DFT results

RPBE//r²SCAN+rVV10 run on clean AlN(000-1) 2x2, Al adatom model, reaction AsH3(g) → AsH2* + H* (dissociative adsorption; AsH2 goes to the Al adatom and H to the N rest atom) at an adatom and the nearest rest atom (bare Al and bare N), 1.00 nm² surface cell (remark: not checked against measurements) finished: adsorption energy before reaction (negative if bound) = -0.53 eV, overall reaction energy, from the separated reactants to the product = -2.74 eV
r²SCAN on HSE06 geometries run on β-carborundum, molybdenum-for-silicon substitution (MoSi), 3C polytype, charge 0, spin 1, about Td symmetry, nucleus: Si with 4 C at 1.88 to 1.89 Å, 6.17 Å from the atom with the most spin, mean of 12 alike (remark: the isotropic part lacks core polarization) finished: isotropic hyperfine constant a(²⁹Si) = -1.12 MHz, ²⁹Si dipolar hyperfine coupling T (A∥ = a_iso + 2T) = -0.08 MHz
RPBE//r²SCAN+rVV10 run on ScF3(100) at its fivefold site, ligand transfer F* + AlCl(CH3)2 → Cl* + AlF(CH3)2, which hands Cl to a top Sc atom (originally bonded to 5 F; already with 1 Cl in place of as many F), 1.62 nm² cell (remark: not checked against measurements) finished: adsorption energy before reaction (negative if bound) = -1.10 eV
r²SCAN + Kubo-Greenwood on PBEsol geometries run on Cu (space group Fm-3m), randomly placed Hf atoms on Cu sites, 12.0 per 100 lattice sites, atoms at rest, averaged over directions finished: ρ_res = 106 micro-ohm cm, specific residual resistivity of the defects ρ_0/c = 8.8 μΩ cm per % of sites
rev-vdW-DF2 run on reaction Rh(EtCp)(cod)* → Rh(cyclo[CH2CH2CHCHCH2CHCHCH])(EtCp)* + H* on Rh(211) precovered with 11.2 H per nm², 1.78 nm² cell, cod: 1,5-cyclooctadiene (remark: the barrier may be too high, as the path starts above the reactants' lowest state) finished: length of the breaking C-H bond in the transition state = 1.56 angstrom, abs(ν_imag) at the TS, rigid slab = 916 cm-1, transition-state net Bader charge of the adsorbate = -0.05 e, ZPE difference between transition state and initial state = -0.20 eV
r²SCAN+rVV10 run on (101) surface of α-cristobalite SiO2 with 4.9 Q³ silanols/nm², band of the O-H stretch of hydrogen-bonded OH bonded to Si (the lower in wavenumber of 2 such; one mode per cell) at the reacting site after the step O-SiMe3* + SiH2(NEt2)2 → O-SiH2(NEt2)* + SiMe3(NEt2) (earlier: SiMe3(NMe2) binds at O-H and loses NMe2 as HNMe2), cell area 1.6 nm² (remark: such values missed their lab check in r2SCAN+rVV10; the product may have lower forms; rough for a hydrogen-bonded group) finished: anharmonic frequency (Morse estimate) = 2638 cm-1
r²SCAN+rVV10 run on GaN(10-10), with one F on each top Ga and one H on each top N, after replacing 6.1 N per nm² by 3 F each, removal of one surface atom as GaF3(g), 0.99 nm² cell (remark: not checked against measurements; an upper bound) finished: energy of removal at the most favourable site found, using surface ligands where any are needed = 3.02 eV
HISS run on one added water molecule (whole or as two hydroxyls) in amorphous In-Ga oxide (In:Ga = 1:5), Fermi level at the conduction band minimum, against water vapour (remark: a learned potential made the glass; not checked against measurements, and a related check on crystals missed; without dispersion) finished: formation-energy standard deviation over sites beside voids, charge 0, dissociated as 2 OH = 0.30 eV, standard deviation of the molecular-configuration formation energy over sites neighbouring voids, charge 0 = 0.23 eV
DD-PBE0 on HSE06 geometries run on elemental silicon-I, antimony–tellurium defect pair (SbSi–TeSi), charge 0, spin 1/2, about C3v symmetry, nucleus: Si with 4 Si at 2.35 to 2.36 Å, 3.87 Å from the atom with the most spin, mean of 3 alike (remark: the cell is far too small for this state; the isotropic part lacks core polarization) finished: isotropic hyperfine constant a(²⁹Si) = -7.48 MHz, ²⁹Si dipolar hyperfine coupling T (A∥ = a_iso + 2T) = -0.77 MHz
HSE run on monoclinic gallia, germanium–oxygen defect pair (Ge_Ga–O_i), charge 0, spin 1/2, on the Ga site with 4 O at a mean 1.84 Å, about C1 symmetry, nucleus: O with 1 Ge at 1.88 Å, 1 Ga at 1.99 Å and 1 O at 2.00 Å, part of the defect and with the most spin (remark: this charge is never the stable one) finished: a_iso(¹⁷O) = -112 MHz, anisotropic ¹⁷O hyperfine coupling constant b (A∥ = a + 2b) = -99.0 MHz, eQV_zz/h at the ¹⁷O nucleus = -9.80 MHz, electric field gradient asymmetry parameter = 0.43, site spin magnetisation (Voronoi-cell integration) = 0.610 electrons, PAW-sphere s spin population of the atom = 0.017 electrons
r²SCAN on HSE06 geometries run on m-hafnium dioxide, aluminum–tantalum defect pair (AlHf–TaHf), charge +1, spin 1/2, about C1 symmetry, nucleus: Ta with 7 O at 1.95 to 2.24 Å, part of the defect, 4.04 Å from the atom with the most spin (remark: transition-metal guests' couplings missed their lab check; a lower, rearranged state exists; the isotropic part lacks core polarization; in a test radical the isotropic part was over 25% off the all-electron value) finished: tantalum-181 axial hyperfine constant (A∥ − a)/2 = 0.27 MHz
rev-vdW-DF2 run on the reaction RuCl2(CO)3* → RuCl2(CO)2* + CO* on Ru/Si-terminated CsCl-type RuSi(110) precovered with 16.5 Ru per nm², 0.97 nm² cell (remark: this method missed its lab check on clean surfaces' barriers; the surface itself rearranges; the program warned about an electronic state) finished: transition-state energy relative to the gas-phase reactant = -5.68 eV, ΔE_TS relative to the clean surface (gas-phase reference for both) = -3.04 eV